Formula & Case & Functional & Result \\
\hline
gaseous Si(NH2)⁺ & singlet, cation of: amidosilicon & ωB97X-D3(BJ) & Hirshfeld charge on Si 0.84 e; Hirshfeld charge of the amido ligand 0.16 e \\
gaseous Si(OH)(OtBu)3⁺ & doublet, cation of: tris(tert-butoxy)(hydroxy)silane & ωB97X-D3(BJ) & Hirshfeld charge on Si 0.58 e; Hirshfeld charge of the hydroxo ligand -0.09 e; least positive Hirshfeld charge on one tert-butoxo ligand 0.00 e; most positive Hirshfeld charge on one tert-butoxo ligand 0.51 e; spin population (Hirshfeld) of the silicon atom 0.02; OH ligand Hirshfeld spin population 0.00 \\
gaseous SiBr⁻ & triplet, anion of: bromosilylidyne radical & ωB97X-D3(BJ) & Hirshfeld charge on Si -0.59 e; Hirshfeld charge on Br -0.41 e; spin population (Hirshfeld) of the silicon atom 1.83; spin population (Hirshfeld) of the bromine atom 0.17 \\
gaseous SiCl2(C2H4)⁺ & doublet, cation of: dichloro(ethylene)silicon & ωB97X-D3(BJ) & Hirshfeld charge on Si 0.52 e; q_Hirshfeld per Cl atom 0.07 e; net Hirshfeld charge on the ethylene ligand 0.34 e; spin population (Hirshfeld) of the silicon atom 0.28; Hirshfeld N_α − N_β for each Cl atom 0.05; Hirshfeld spin population on the ethylene ligand 0.61 \\